Calculated properties

IrPtP (F4̄3m, #216) / r2SCAN+rVV10 / ΔH_f: -0.34 eV/atom